Simulation summary

Formula & Case & Functional & Remark & Result \\
\hline
clean Ge(001)-(2×1) & reaction AsH2C(CH3)3(g) → AsHC(CH3)3* + H* (dissociative adsorption) at neighbouring atoms of two dimers in one row (bare Ge and bare Ge), periodic surface cell, 2.56 nm² & transition-state theory on rev-vdW-DF2//r2SCAN+rVV10 & r2SCAN+rVV10 missed its lab check on barriers & log10 of the rate constant of crossing the barrier in s⁻¹ (from the adsorbed state, 300 °C) 8.1; log10 of the rate constant of crossing the barrier in s⁻¹ (from the adsorbed state, 400 °C) 8.8; log10 of the rate constant of crossing the barrier in s⁻¹ (from the adsorbed state, 500 °C) 9.3 \\
NH$_3$ coadsorbed with acac on Ir(111) (acac preadsorbed at 3.1 nm⁻²) & 1.61 nm² cell, acac: acetylacetonate & optB88-vdW//rev-vdW-DF2 & the same calculation in rev-vdW-DF2 missed its lab check on clean surfaces; the layer rearranges into a higher form than its reference, and a lower one may exist; the layer has a lower arrangement that the search missed; the search may have missed a lower arrangement of the layer & adsorption energy (negative if bound) -0.72 eV \\